Computed values

| Crystal | Space group | experimental value | Method | Formation energy per atom [eV/atom] |
|---|---|---|---|---|
| Be₃HfB₂ | P6/mmm, No. 191 | - | PBE | -0.2 |
| FeSe | Pnma, No. 62 | FeSe (P4/nmm): formation enthalpy -75.3 kJ/mol, or -0.39 eV/atom (298 K) | r2SCAN+rVV10 | -0.3 |
| FeV2S6 | C2/m | - | r2SCAN | -0.8 |
| Nd₃Li₅C₂ | P4/mmm, No. 123 | - | r2SCAN+rVV10 | -0.1 |
| Ni₃AsO₆ | P2/m, No. 10 | - | r2SCAN+U | -1.2 |
| MnTa2O6 | P42/mnm | - | r2SCAN+U | -3.0 |
| Fe₂Sr₂O₅ | Ima2, No. 46 | formation enthalpy -509.6 kcal/mol, or -2.455 eV/atom (298 K) | r2SCAN | -2.4 |
| In₄FeLiO₈ | F4̄3m, No. 216 | - | r2SCAN+U | -1.8 |
| HgCa₃N | Cmcm, No. 63 | - | r2SCAN | -0.7 |
| CsLaPo2 | R3m | - | HSEsol | -1.5 |
| Eu₂SiO₄ | Fddd, No. 70 | - | r2SCAN | -3.2 |
| Ag₂Mg₄Gd₃ | P6̄, No. 174 | - | PBE | -0.2 |